Relaxed structures from a DFT study of the reaction O-H* + ZnMe2 → O-ZnMe* + CH4 (first ligand exchange) on hydroxylated monoclinic HfO2(-111), with 2.3 terminal OH and 2.3 bridging OH per nm²

They can include metastable forms, forms that only their symmetry keeps from distorting, and reference structures, such as a clean host or a free molecule. Many lattices were held, and may come from another functional. Learned potentials proposed many of the starting structures, and made any amorphous part.

A slab (2 C, 18 H, 36 Hf, 78 O and 1 Zn atoms), relaxed in r2SCAN+rVV10 with the first 45 atoms held:
135
Lattice="11.8704 0 0 -4.9449 11.0328 0 0 0 27.5" pbc="T T F"
H 5.751 0.775 6.004
H 0.148 4.439 6
H 6.411 8.122 6.001
O 6.536 0.742 6.556
O 0.933 4.409 6.553
O 7.196 8.091 6.554
H 7.313 2.317 6.789
H 1.708 5.995 6.787
H -3.897 9.674 6.787
O 7.827 3.063 7.194
O 2.221 6.74 7.193
O -3.384 10.418 7.194
O 10.59 0.437 7.717
O 4.985 4.115 7.717
O -0.62 7.793 7.717
O 4.18 0.523 7.891
O -1.425 4.201 7.891
O 4.84 7.878 7.891
O 1.743 1.992 8.309
Hf 9.5 2.307 8.263
O 8.008 5.67 8.308
Hf 3.895 5.984 8.263
O 2.403 9.348 8.307
Hf -1.71 9.662 8.263
Hf 6.26 0.164 8.485
O 8.253 0.694 8.528
Hf 3.756 2.563 8.468
Hf 0.655 3.841 8.484
O 2.648 4.372 8.528
Hf -1.849 6.241 8.467
Hf 6.92 7.519 8.484
O -2.957 8.05 8.527
Hf 4.416 9.918 8.467
Hf 0.508 0.409 8.787
Hf 6.774 4.087 8.787
Hf 1.168 7.764 8.787
O 5.817 2.116 9.188
O 0.213 5.793 9.187
O 6.478 9.47 9.187
O -0.556 2.245 9.378
O 5.71 5.923 9.378
O 0.104 9.6 9.378
O 8.502 3.201 9.728
O 2.897 6.879 9.728
O -2.708 10.556 9.728
O 3.711 2.795 10.439
O -1.908 6.447 10.432
O 4.37 10.133 10.44
O 6.616 0.154 10.802
O 1.014 3.84 10.783
O 7.283 7.522 10.792
O 0.199 0.291 10.946
O 6.473 3.977 10.941
O 0.863 7.659 10.945
Hf 5.478 1.991 11.313
Hf -0.103 5.654 11.28
Hf 6.157 9.333 11.293
Hf -0.269 2.29 11.527
Hf 5.998 5.967 11.541
O 4.214 0.418 11.562
O -1.39 4.087 11.583
O 4.882 7.77 11.567
Hf 0.375 9.647 11.586
O 9.622 1.663 11.702
Hf 8.513 3.487 11.746
O 4.038 5.374 11.708
O -1.601 9.038 11.681
Hf -2.696 10.864 11.735
Hf 2.903 7.184 11.755
Hf 8.352 0.095 11.989
Hf 2.78 3.805 12.003
Hf -2.849 7.469 11.997
O 1.763 1.826 12.314
O 8.024 5.464 12.344
O 2.412 9.158 12.358
O 7.228 1.945 12.528
O 1.641 5.636 12.502
O -3.98 9.31 12.56
O -1.074 6.648 12.818
O 4.558 2.991 12.888
O 5.185 10.262 12.881
O -0.29 2.57 13.547
O 6.035 6.345 13.575
O 0.371 9.948 13.612
O -2.368 10.921 13.821
O 8.787 3.519 13.908
O 3.218 7.238 13.907
O 2.442 3.685 14.093
O -3.216 7.316 14.095
O 3.078 11.012 14.097
Hf 1.47 1.712 14.44
Hf 7.763 5.38 14.484
Hf 2.089 9.056 14.505
Hf 7.572 1.913 14.741
O 0.017 5.032 14.724
Hf -3.526 9.374 14.745
O 0.226 0.144 14.839
Hf 2.004 5.628 14.795
Hf -1.098 6.834 14.774
Hf 5.168 10.572 14.83
O 5.578 1.393 14.873
Hf 4.474 3.218 14.919
Hf -1.257 3.461 15.031
O 6.524 3.781 15.046
O 0.913 7.434 14.984
Hf 5.013 7.18 15.053
O -1.5 8.791 15.149
O 6.382 8.812 15.107
Hf -0.73 10.815 15.174
O 9.638 1.553 15.408
O 4.069 5.329 15.398
O 3.215 1.68 15.502
O -2.332 5.302 15.549
O 3.922 9.021 15.551
O 0.415 2.689 16.084
O 6.689 6.338 16.099
O 1.037 10.034 16.141
O -2.604 10.387 16.436
H 0.926 3.45 16.475
H 1.536 10.744 16.586
O 1.691 5.02 16.713
H 1.903 0.109 16.849
O 7.337 1.593 16.808
H 6.708 5.794 16.904
H 3.514 3.275 17.106
H 8.198 1.562 17.242
H 2.448 5.007 17.307
Zn 6.402 3.401 17.355
C 4.441 3.185 17.68
H 8.705 4.617 17.771
H 4.343 2.217 18.187
C 7.789 4.407 18.331
H 4.354 3.967 18.448
H 7.465 5.358 18.773
H 8.064 3.772 19.183

A slab (2 C, 18 H, 36 Hf, 78 O and 1 Zn atoms), relaxed in r2SCAN+rVV10 with the first 45 atoms held:
135
Lattice="11.8704 0 0 -4.9449 11.0328 0 0 0 27.5" pbc="T T F"
H 5.751 0.775 6.004
H 0.148 4.439 6
H 6.411 8.122 6.001
O 6.536 0.742 6.556
O 0.933 4.409 6.553
O 7.196 8.091 6.554
H 7.313 2.317 6.789
H 1.708 5.995 6.787
H -3.897 9.674 6.787
O 7.827 3.063 7.194
O 2.221 6.74 7.193
O -3.384 10.418 7.194
O 10.59 0.437 7.717
O 4.985 4.115 7.717
O -0.62 7.793 7.717
O 4.18 0.523 7.891
O -1.425 4.201 7.891
O 4.84 7.878 7.891
O 1.743 1.992 8.309
Hf 9.5 2.307 8.263
O 8.008 5.67 8.308
Hf 3.895 5.984 8.263
O 2.403 9.348 8.307
Hf -1.71 9.662 8.263
Hf 6.26 0.164 8.485
O 8.253 0.694 8.528
Hf 3.756 2.563 8.468
Hf 0.655 3.841 8.484
O 2.648 4.372 8.528
Hf -1.849 6.241 8.467
Hf 6.92 7.519 8.484
O -2.957 8.05 8.527
Hf 4.416 9.918 8.467
Hf 0.508 0.409 8.787
Hf 6.774 4.087 8.787
Hf 1.168 7.764 8.787
O 5.817 2.116 9.188
O 0.213 5.793 9.187
O 6.478 9.47 9.187
O -0.556 2.245 9.378
O 5.71 5.923 9.378
O 0.104 9.6 9.378
O 8.502 3.201 9.728
O 2.897 6.879 9.728
O -2.708 10.556 9.728
O 3.716 2.793 10.429
O -1.9 6.465 10.427
O 4.373 10.153 10.445
O 6.628 0.159 10.812
O 1.01 3.838 10.776
O 7.287 7.541 10.782
O 0.193 0.292 10.945
O 6.466 3.971 10.947
O 0.87 7.668 10.948
Hf 5.495 1.977 11.293
Hf -0.104 5.661 11.276
Hf 6.154 9.339 11.291
O 4.217 0.41 11.525
Hf -0.282 2.29 11.539
Hf 6.003 5.977 11.533
O 4.872 7.769 11.509
O -1.39 4.091 11.557
Hf 0.378 9.653 11.598
O 9.618 1.668 11.719
Hf 8.512 3.506 11.749
O -1.59 9.046 11.705
Hf -2.695 10.872 11.736
O 4.053 5.356 11.751
Hf 2.915 7.186 11.762
Hf 8.357 0.1 12.017
Hf 2.759 3.796 11.97
Hf -2.85 7.479 11.987
O 1.744 1.823 12.308
O 8.029 5.489 12.309
O 2.415 9.158 12.371
O 1.642 5.638 12.491
O 7.228 1.954 12.557
O -3.976 9.327 12.566
O -1.075 6.643 12.812
O 4.493 2.868 12.86
O 5.175 10.235 12.899
O 6.081 6.485 13.527
O -0.296 2.59 13.564
O 0.402 10.023 13.634
O -2.337 10.954 13.831
O 8.845 3.561 13.882
O 3.252 7.239 13.916
O 8.018 0.005 14.13
O 2.425 3.681 14.054
O -3.193 7.349 14.085
Hf 1.466 1.728 14.444
Hf 7.775 5.443 14.476
Hf 2.133 9.052 14.504
Hf 7.609 2.011 14.739
O 6.434 3.839 14.652
O 0.027 5.035 14.743
Hf -3.507 9.392 14.747
O 0.236 0.147 14.822
Hf 4.462 3.224 14.815
Hf 2.019 5.626 14.771
Hf -1.077 6.852 14.764
Hf 5.173 10.57 14.848
O 0.933 7.433 14.946
Hf -1.271 3.487 15.061
Hf 5.1 7.156 15.085
O 5.673 1.44 15.157
O -1.482 8.814 15.157
O 6.427 8.813 15.199
Hf -0.712 10.834 15.201
O 4.081 5.272 15.334
O 9.636 1.514 15.408
O 3.23 1.716 15.526
O -2.307 5.354 15.553
O 3.94 9.02 15.574
O 0.417 2.691 16.097
O 6.639 6.134 16.066
O 1.013 9.925 16.165
O -2.579 10.414 16.447
H 0.949 3.448 16.47
O 7.844 3.076 16.589
O 1.76 4.989 16.696
H 1.928 0.141 16.85
H 1.5 10.41 16.838
Zn 6.291 4.409 16.896
H 2.563 4.904 17.221
H 8.37 2.709 17.307
H 4.075 3.033 17.445
C 4.865 3.595 17.962
H 8.267 5.809 18.076
H 4.36 4.379 18.538
H 5.308 2.889 18.671
H 9.274 4.635 18.953
C 8.429 5.319 19.037
H 7.539 4.764 19.343
H 8.649 6.075 19.792

A slab (2 C, 18 H, 36 Hf, 78 O and 1 Zn atoms), relaxed in r2SCAN+rVV10 with the first 45 atoms held:
135
Lattice="11.8704 0 0 -4.9449 11.0328 0 0 0 27.5" pbc="T T F"
H 5.751 0.775 6.004
H 0.148 4.439 6
H 6.411 8.122 6.001
O 6.536 0.742 6.556
O 0.933 4.409 6.553
O 7.196 8.091 6.554
H 7.313 2.317 6.789
H 1.708 5.995 6.787
H -3.897 9.674 6.787
O 7.827 3.063 7.194
O 2.221 6.74 7.193
O -3.384 10.418 7.194
O 10.59 0.437 7.717
O 4.985 4.115 7.717
O -0.62 7.793 7.717
O 4.18 0.523 7.891
O -1.425 4.201 7.891
O 4.84 7.878 7.891
O 1.743 1.992 8.309
Hf 9.5 2.307 8.263
O 8.008 5.67 8.308
Hf 3.895 5.984 8.263
O 2.403 9.348 8.307
Hf -1.71 9.662 8.263
Hf 6.26 0.164 8.485
O 8.253 0.694 8.528
Hf 3.756 2.563 8.468
Hf 0.655 3.841 8.484
O 2.648 4.372 8.528
Hf -1.849 6.241 8.467
Hf 6.92 7.519 8.484
O -2.957 8.05 8.527
Hf 4.416 9.918 8.467
Hf 0.508 0.409 8.787
Hf 6.774 4.087 8.787
Hf 1.168 7.764 8.787
O 5.817 2.115 9.188
O 0.213 5.793 9.187
O 6.478 9.47 9.187
O -0.555 2.245 9.378
O 5.71 5.923 9.378
O 0.105 9.6 9.378
O 8.502 3.201 9.728
O 2.897 6.879 9.728
O -2.708 10.556 9.728
O 3.7 2.767 10.431
O -1.906 6.452 10.439
O 4.366 10.122 10.434
O 6.609 0.15 10.785
O 1.003 3.832 10.779
O 7.282 7.512 10.796
O 0.209 0.294 10.94
O 6.471 3.976 10.935
O 0.861 7.658 10.945
Hf 5.493 1.978 11.289
Hf -0.118 5.66 11.299
Hf 6.153 9.334 11.287
Hf -0.269 2.28 11.537
Hf 5.998 5.959 11.538
O 4.219 0.416 11.599
O -1.384 4.085 11.604
O 4.888 7.769 11.603
Hf 0.386 9.641 11.583
O 9.625 1.673 11.673
Hf 8.511 3.484 11.749
O 4.022 5.366 11.672
Hf 2.903 7.178 11.746
O -1.592 9.038 11.705
Hf -2.688 10.86 11.751
Hf 8.354 0.114 11.981
Hf 2.754 3.804 11.968
Hf -2.838 7.456 12.006
O 1.766 1.806 12.338
O 8.031 5.463 12.349
O 2.433 9.157 12.34
O 7.229 1.943 12.503
O 1.63 5.635 12.494
O -3.972 9.311 12.529
O 4.551 3.011 12.831
O 5.211 10.34 12.846
O -1.077 6.645 12.865
O -0.285 2.536 13.566
O 5.992 6.233 13.571
O 0.396 9.941 13.603
O 8.796 3.498 13.904
O 3.209 7.203 13.903
O -2.399 10.929 13.94
O 2.425 3.684 14.052
O -3.209 7.31 14.112
O 3.098 11.024 14.076
Hf 1.466 1.709 14.491
Hf 7.738 5.341 14.487
Hf 2.11 9.043 14.485
Hf -3.613 9.317 14.714
O 5.587 1.414 14.782
Hf 7.585 1.923 14.804
Hf 4.491 3.244 14.79
O -0.003 5.046 14.752
Hf 1.986 5.612 14.784
O 6.278 8.763 14.83
Hf 5.144 10.573 14.803
Hf -1.112 6.836 14.857
O 0.238 0.104 14.983
Hf -1.268 3.451 15.039
O 6.507 3.775 14.993
Hf 4.997 7.154 15.025
O 0.905 7.435 14.968
O -1.525 8.895 15.184
Hf -0.611 10.891 15.163
O 9.661 1.563 15.417
O 4.064 5.269 15.401
O 3.248 1.75 15.533
O -2.363 5.273 15.555
O 3.927 9.015 15.552
O 0.415 2.707 16.097
O 6.683 6.368 16.108
O 1.158 10.043 16.067
H 0.935 3.464 16.487
H 7.245 7.046 16.523
H 1.658 10.769 16.522
O 7.318 1.345 16.743
O 1.721 4.988 16.708
O -3.599 8.934 16.772
H 2.515 4.948 17.249
H -0.299 6.445 17.209
Zn -1.498 8.885 17.246
H 8.119 1.33 17.275
H 4.564 0.57 17.434
H 7.604 9.306 17.354
C -1.18 10.876 17.662
H 2.846 0.423 17.781
C -1.008 7.05 17.802
H -1.878 6.423 18.012
H -0.455 7.171 18.742
H -0.863 10.561 18.669

A slab (2 C, 18 H, 36 Hf, 78 O and 1 Zn atoms), relaxed in r2SCAN+rVV10 with the first 45 atoms held:
135
Lattice="11.8704 0 0 -4.9449 11.0328 0 0 0 27.5" pbc="T T F"
H 5.751 0.775 6.004
H 0.148 4.439 6
H 6.411 8.122 6.001
O 6.536 0.742 6.556
O 0.933 4.409 6.553
O 7.196 8.091 6.554
H 7.313 2.317 6.789
H 1.708 5.995 6.787
H -3.897 9.674 6.787
O 7.827 3.063 7.194
O 2.221 6.74 7.193
O -3.384 10.418 7.194
O 10.59 0.437 7.717
O 4.985 4.115 7.717
O -0.62 7.793 7.717
O 4.18 0.523 7.891
O -1.425 4.201 7.891
O 4.84 7.878 7.891
O 1.743 1.992 8.309
Hf 9.5 2.307 8.263
O 8.008 5.67 8.308
Hf 3.895 5.984 8.263
O 2.403 9.348 8.307
Hf -1.71 9.662 8.263
Hf 6.26 0.164 8.485
O 8.253 0.694 8.528
Hf 3.756 2.563 8.468
Hf 0.655 3.841 8.484
O 2.648 4.372 8.528
Hf -1.849 6.241 8.467
Hf 6.92 7.519 8.484
O -2.957 8.05 8.527
Hf 4.416 9.918 8.467
Hf 0.508 0.409 8.787
Hf 6.774 4.087 8.787
Hf 1.168 7.764 8.787
O 5.817 2.115 9.188
O 0.213 5.793 9.187
O 6.478 9.47 9.187
O -0.555 2.245 9.378
O 5.71 5.923 9.378
O 0.105 9.6 9.378
O 8.502 3.201 9.728
O 2.897 6.879 9.728
O -2.708 10.556 9.728
O 3.7 2.773 10.433
O -1.907 6.448 10.436
O 4.366 10.125 10.435
O 6.609 0.151 10.787
O 1.006 3.828 10.78
O 7.28 7.512 10.792
O 0.21 0.294 10.94
O 6.47 3.975 10.935
O 0.861 7.658 10.944
Hf 5.491 1.981 11.291
Hf -0.112 5.656 11.292
Hf 6.151 9.334 11.288
Hf -0.268 2.278 11.537
Hf 5.996 5.959 11.539
O 4.219 0.415 11.598
O -1.381 4.084 11.606
O 4.885 7.77 11.598
Hf 0.387 9.642 11.584
O 9.626 1.673 11.674
Hf 8.511 3.483 11.748
O 4.023 5.367 11.681
Hf 2.901 7.178 11.749
O -1.592 9.036 11.702
Hf -2.687 10.857 11.75
Hf 8.354 0.115 11.982
Hf 2.753 3.807 11.98
Hf -2.844 7.457 11.996
O 1.77 1.803 12.34
O 8.033 5.462 12.346
O 2.433 9.159 12.339
O 7.23 1.946 12.505
O 1.629 5.636 12.492
O -3.974 9.31 12.53
O 4.544 3.006 12.836
O -1.075 6.645 12.849
O 5.213 10.337 12.85
O -0.282 2.529 13.569
O 6.008 6.259 13.567
O 0.393 9.936 13.604
O 8.804 3.501 13.904
O 3.204 7.215 13.909
O -2.395 10.918 13.94
O 2.409 3.682 14.07
O -3.201 7.314 14.102
O 3.102 11.025 14.077
Hf 1.475 1.699 14.485
Hf 7.737 5.343 14.485
Hf 2.111 9.046 14.487
Hf -3.609 9.312 14.721
O 5.594 1.409 14.788
Hf 7.588 1.923 14.806
Hf 4.492 3.243 14.795
O -0.004 5.046 14.762
Hf 2.001 5.619 14.811
Hf -1.109 6.839 14.822
O 6.285 8.763 14.847
Hf 5.149 10.572 14.807
O 0.245 0.101 14.992
Hf -1.268 3.452 15.03
O 6.514 3.774 14.982
Hf 4.996 7.151 15.029
O 0.897 7.438 14.962
O -1.523 8.886 15.209
Hf -0.607 10.892 15.169
O 4.087 5.252 15.335
O 9.669 1.566 15.421
O 3.248 1.741 15.526
O -2.362 5.283 15.557
O 3.932 9.019 15.551
O 0.427 2.709 16.107
O 6.684 6.36 16.105
O 1.16 10.041 16.072
H 0.973 3.42 16.508
H 7.245 7.032 16.531
H 1.661 10.767 16.526
O 7.326 1.34 16.744
O 1.834 5.209 16.771
O -3.578 8.916 16.785
H 8.127 1.325 17.277
H 1.093 5.542 17.289
H -0.949 6.281 17.303
Zn -1.494 8.921 17.268
H 4.571 0.615 17.423
H 7.617 9.268 17.371
C -1.17 10.92 17.658
H 2.86 0.468 17.791
C -0.779 7.19 17.904
H 0.3 7.304 18.054
H -0.838 10.599 18.659
H -1.229 6.937 18.87

A slab (2 C, 18 H, 36 Hf, 78 O and 1 Zn atoms), relaxed in r2SCAN+rVV10 with the first 45 atoms held:
135
Lattice="11.8704 0 0 -4.9449 11.0328 0 0 0 27.5" pbc="T T F"
H 5.751 0.775 6.004
H 0.148 4.439 6
H 6.411 8.122 6.001
O 6.536 0.742 6.556
O 0.933 4.409 6.553
O 7.196 8.091 6.554
H 7.313 2.317 6.789
H 1.708 5.995 6.787
H -3.897 9.674 6.787
O 7.827 3.063 7.194
O 2.221 6.74 7.193
O -3.384 10.418 7.194
O 10.59 0.437 7.717
O 4.985 4.115 7.717
O -0.62 7.793 7.717
O 4.18 0.523 7.891
O -1.425 4.201 7.891
O 4.84 7.878 7.891
O 1.743 1.992 8.309
Hf 9.5 2.307 8.263
O 8.008 5.67 8.308
Hf 3.895 5.984 8.263
O 2.403 9.348 8.307
Hf -1.71 9.662 8.263
Hf 6.26 0.164 8.485
O 8.253 0.694 8.528
Hf 3.756 2.563 8.468
Hf 0.655 3.841 8.484
O 2.648 4.372 8.528
Hf -1.849 6.241 8.467
Hf 6.92 7.519 8.484
O -2.957 8.05 8.527
Hf 4.416 9.918 8.467
Hf 0.508 0.409 8.787
Hf 6.774 4.087 8.787
Hf 1.168 7.764 8.787
O 5.817 2.115 9.188
O 0.213 5.793 9.187
O 6.478 9.47 9.187
O -0.555 2.245 9.378
O 5.71 5.923 9.378
O 0.105 9.6 9.378
O 8.502 3.201 9.728
O 2.897 6.879 9.728
O -2.708 10.556 9.728
O 3.701 2.767 10.429
O -1.905 6.456 10.438
O 4.365 10.128 10.436
O 6.612 0.148 10.787
O 1.004 3.832 10.777
O 7.282 7.514 10.795
O 0.208 0.294 10.941
O 6.471 3.976 10.935
O 0.861 7.659 10.945
Hf 5.497 1.977 11.287
Hf -0.119 5.66 11.298
Hf 6.151 9.335 11.287
Hf -0.27 2.281 11.537
Hf 5.999 5.96 11.538
O 4.221 0.414 11.596
O -1.387 4.086 11.596
O 4.887 7.768 11.597
Hf 0.386 9.642 11.584
O 9.626 1.674 11.683
O 4.024 5.363 11.675
Hf 2.904 7.175 11.744
O -1.589 9.038 11.708
Hf -2.687 10.86 11.75
Hf 8.51 3.485 11.751
Hf 8.353 0.117 11.99
Hf 2.753 3.802 11.965
Hf -2.838 7.457 12.005
O 1.768 1.804 12.335
O 8.032 5.466 12.346
O 2.434 9.155 12.34
O 7.228 1.945 12.506
O 1.63 5.635 12.492
O -3.972 9.313 12.529
O 4.55 2.999 12.828
O 5.203 10.331 12.849
O -1.076 6.644 12.865
O -0.269 2.563 13.561
O 5.997 6.244 13.57
O 0.403 9.948 13.608
O 8.798 3.512 13.907
O 3.213 7.2 13.899
O -2.389 10.93 13.938
O 2.429 3.687 14.048
O -3.204 7.314 14.112
O 3.085 11.019 14.092
Hf 1.467 1.711 14.488
Hf 7.742 5.345 14.487
Hf 2.123 9.035 14.477
Hf -3.609 9.319 14.716
O 5.596 1.42 14.828
Hf 7.609 1.935 14.821
Hf 4.491 3.247 14.78
O 0 5.049 14.757
Hf 1.987 5.611 14.784
O 6.287 8.759 14.844
Hf 5.146 10.571 14.806
Hf -1.109 6.836 14.855
O 0.244 0.104 14.966
Hf -1.266 3.451 15.045
O 6.502 3.784 14.974
Hf 5.001 7.153 15.029
O 0.909 7.436 14.963
O -1.519 8.898 15.193
Hf -0.61 10.894 15.157
O 9.689 1.544 15.343
O 4.067 5.268 15.402
O 3.247 1.751 15.532
O -2.358 5.279 15.556
O 3.927 9.004 15.553
O 0.419 2.705 16.096
O 6.684 6.362 16.113
O 1.168 10.029 16.077
H 0.938 3.46 16.49
H 7.244 7.037 16.533
H 1.698 10.666 16.59
O 1.725 4.988 16.708
O 7.483 1.61 16.805
O -3.589 8.959 16.777
H 2.52 4.952 17.248
H -0.294 6.46 17.219
H 6.714 1.897 17.304
Zn -1.499 8.889 17.252
H 4.55 0.597 17.4
H 7.609 9.323 17.358
C -1.156 10.88 17.677
H 2.867 0.412 17.839
C -1.005 7.059 17.816
H -1.873 6.427 18.02
H -0.779 10.57 18.663
H -0.455 7.177 18.758

A slab (2 C, 18 H, 36 Hf, 78 O and 1 Zn atoms), relaxed in r2SCAN+rVV10 with the first 45 atoms held:
135
Lattice="11.8704 0 0 -4.9449 11.0328 0 0 0 27.5" pbc="T T F"
H 5.751 0.775 6.004
H 0.148 4.439 6
H 6.411 8.122 6.001
O 6.536 0.742 6.556
O 0.933 4.409 6.553
O 7.196 8.091 6.554
H 7.313 2.317 6.789
H 1.708 5.995 6.787
H -3.897 9.674 6.787
O 7.827 3.063 7.194
O 2.221 6.74 7.193
O -3.384 10.418 7.194
O 10.59 0.437 7.717
O 4.985 4.115 7.717
O -0.62 7.793 7.717
O 4.18 0.523 7.891
O -1.425 4.201 7.891
O 4.84 7.878 7.891
O 1.743 1.992 8.309
Hf 9.5 2.307 8.263
O 8.008 5.67 8.308
Hf 3.895 5.984 8.263
O 2.403 9.348 8.307
Hf -1.71 9.662 8.263
Hf 6.26 0.164 8.485
O 8.253 0.694 8.528
Hf 3.756 2.563 8.468
Hf 0.655 3.841 8.484
O 2.648 4.372 8.528
Hf -1.849 6.241 8.467
Hf 6.92 7.519 8.484
O -2.957 8.05 8.527
Hf 4.416 9.918 8.467
Hf 0.508 0.409 8.787
Hf 6.774 4.087 8.787
Hf 1.168 7.764 8.787
O 5.817 2.116 9.188
O 0.213 5.793 9.187
O 6.478 9.47 9.187
O -0.556 2.245 9.378
O 5.71 5.923 9.378
O 0.104 9.6 9.378
O 8.502 3.201 9.728
O 2.897 6.879 9.728
O -2.708 10.556 9.728
O 3.7 2.767 10.431
O -1.906 6.452 10.439
O 4.365 10.122 10.434
O 6.609 0.15 10.785
O 1.003 3.832 10.78
O 7.282 7.512 10.796
O 0.209 0.294 10.94
O 6.471 3.976 10.935
O 0.86 7.658 10.945
Hf 5.493 1.978 11.289
Hf -0.119 5.66 11.3
Hf 6.153 9.333 11.287
Hf -0.27 2.28 11.537
Hf 5.998 5.959 11.538
O 4.219 0.416 11.598
O -1.385 4.085 11.604
O 4.888 7.769 11.604
Hf 0.385 9.641 11.582
O 9.625 1.673 11.673
Hf 8.51 3.484 11.749
O 4.022 5.366 11.673
Hf 2.903 7.178 11.746
O -1.592 9.038 11.705
Hf -2.688 10.861 11.75
Hf 8.354 0.114 11.98
Hf 2.754 3.804 11.969
Hf -2.837 7.455 12.007
O 1.766 1.806 12.338
O 8.031 5.463 12.35
O 2.433 9.156 12.339
O 7.229 1.943 12.503
O 1.63 5.635 12.495
O -3.973 9.311 12.529
O 4.551 3.01 12.832
O 5.212 10.34 12.846
O -1.077 6.644 12.867
O -0.286 2.536 13.567
O 5.992 6.233 13.572
O 0.397 9.945 13.601
O 8.796 3.498 13.904
O 3.209 7.204 13.903
O -2.4 10.93 13.939
O 2.424 3.684 14.052
O -3.21 7.311 14.114
O 3.099 11.024 14.075
Hf 1.466 1.709 14.491
Hf 7.737 5.341 14.488
Hf 2.11 9.043 14.484
Hf -3.613 9.318 14.713
O 5.587 1.415 14.782
Hf 7.586 1.923 14.803
Hf 4.491 3.244 14.79
O -0.003 5.048 14.753
Hf 1.986 5.612 14.784
O 6.278 8.763 14.831
Hf 5.144 10.573 14.803
Hf -1.112 6.837 14.861
O 0.238 0.104 14.984
Hf -1.268 3.452 15.04
O 6.507 3.776 14.995
Hf 4.997 7.154 15.025
O 0.905 7.437 14.967
O -1.525 8.898 15.181
Hf -0.61 10.892 15.161
O 9.661 1.563 15.418
O 4.063 5.27 15.402
O 3.248 1.749 15.533
O -2.364 5.272 15.555
O 3.927 9.016 15.552
O 0.415 2.708 16.097
O 6.682 6.369 16.109
O 1.158 10.044 16.066
H 0.935 3.466 16.486
H 7.243 7.05 16.521
H 1.659 10.771 16.518
O 7.318 1.341 16.742
O 1.721 4.987 16.708
O -3.599 8.937 16.771
H 2.518 4.941 17.244
H -0.311 6.434 17.191
Zn -1.499 8.892 17.242
H 8.121 1.321 17.272
H 4.564 0.57 17.427
H 7.607 9.318 17.352
C -1.174 10.875 17.671
H 2.851 0.419 17.794
C -1.012 7.049 17.783
H -1.882 6.426 18.005
H -0.448 7.171 18.715
H -0.844 10.569 18.676

A slab (1 C, 14 H, 36 Hf, 78 O and 1 Zn atoms), relaxed in r2SCAN+rVV10 with the first 45 atoms held:
130
Lattice="11.8704 0 0 -4.9449 11.0328 0 0 0 27.5" pbc="T T F"
H 5.751 0.775 6.004
H 0.148 4.439 6
H 6.411 8.122 6.001
O 6.536 0.742 6.556
O 0.933 4.409 6.553
O 7.196 8.091 6.554
H 7.313 2.317 6.789
H 1.708 5.995 6.787
H -3.897 9.674 6.787
O 7.827 3.063 7.194
O 2.221 6.74 7.193
O -3.384 10.418 7.194
O 10.59 0.437 7.717
O 4.985 4.115 7.717
O -0.62 7.793 7.717
O 4.18 0.523 7.891
O -1.425 4.201 7.891
O 4.84 7.878 7.891
O 1.743 1.992 8.309
Hf 9.5 2.307 8.263
O 8.008 5.67 8.308
Hf 3.895 5.984 8.263
O 2.403 9.348 8.307
Hf -1.71 9.662 8.263
Hf 6.26 0.164 8.485
O 8.253 0.694 8.528
Hf 3.756 2.563 8.468
Hf 0.655 3.841 8.484
O 2.648 4.372 8.528
Hf -1.849 6.241 8.467
Hf 6.92 7.519 8.484
O -2.957 8.05 8.527
Hf 4.416 9.918 8.467
Hf 0.508 0.409 8.787
Hf 6.774 4.087 8.787
Hf 1.168 7.764 8.787
O 5.817 2.115 9.188
O 0.213 5.793 9.187
O 6.478 9.47 9.187
O -0.555 2.245 9.378
O 5.71 5.923 9.378
O 0.105 9.6 9.378
O 8.502 3.201 9.728
O 2.897 6.879 9.728
O -2.708 10.556 9.728
O 3.698 2.764 10.435
O -1.905 6.446 10.435
O 4.362 10.127 10.435
O 6.611 0.149 10.786
O 1.005 3.829 10.783
O 7.274 7.512 10.781
O 0.206 0.297 10.938
O 6.47 3.975 10.937
O 0.866 7.653 10.938
Hf 5.492 1.979 11.294
Hf -0.114 5.657 11.293
Hf 6.15 9.335 11.292
Hf -0.271 2.279 11.544
Hf 5.998 5.958 11.536
Hf 0.392 9.631 11.544
O 4.225 0.412 11.618
O -1.381 4.092 11.614
O 4.884 7.769 11.601
O 9.625 1.684 11.684
O 4.02 5.361 11.678
O -1.59 9.039 11.677
Hf -2.699 10.853 11.749
Hf 8.51 3.501 11.757
Hf 2.909 7.173 11.756
Hf 8.36 0.116 11.987
Hf 2.753 3.796 11.983
Hf -2.852 7.468 11.986
O 8.028 5.48 12.349
O 1.764 1.797 12.35
O 2.431 9.152 12.352
O 7.239 1.95 12.503
O 1.63 5.627 12.505
O -3.977 9.306 12.515
O 4.542 3.006 12.838
O -1.059 6.686 12.843
O 5.208 10.352 12.848
O -0.283 2.54 13.575
O 5.987 6.239 13.56
O 0.383 9.878 13.573
O 8.799 3.537 13.925
O 3.197 7.206 13.924
O -2.413 10.884 13.913
O 2.416 3.655 14.077
O -3.177 7.347 14.088
O 3.085 11.008 14.083
Hf 1.463 1.694 14.507
Hf 7.701 5.377 14.526
Hf 2.137 9.033 14.51
O 5.591 1.388 14.723
O -0.025 5.076 14.734
Hf 7.588 1.93 14.79
Hf 4.485 3.208 14.803
Hf 1.983 5.61 14.792
Hf -1.114 6.891 14.808
O 6.271 8.766 14.783
Hf -3.618 9.3 14.77
Hf 5.15 10.568 14.814
O 0.242 0.104 14.994
Hf -1.268 3.475 15.034
O 6.496 3.755 14.976
O 0.898 7.45 15.004
Hf -0.594 10.826 15.025
Hf 5.035 7.133 15.057
O 9.657 1.571 15.398
O 4.04 5.236 15.389
O -1.557 8.934 15.401
O 3.26 1.658 15.567
O -2.36 5.362 15.597
O 3.929 9.017 15.576
O 0.413 2.722 16.091
O 6.654 6.351 16.051
O 1.076 10.073 16.091
H 0.927 3.48 16.487
H 1.591 10.829 16.489
O 7.291 1.341 16.718
O 1.684 5.01 16.717
O -3.821 8.835 16.809
H 8.076 1.304 17.272
H 2.471 4.961 17.268
H -3.011 9.061 17.282
Zn 7.675 6.953 17.524
H -2.524 5.927 19.1
C 8.417 6.487 19.238
H 7.734 5.858 19.815
H -3.228 7.377 19.831
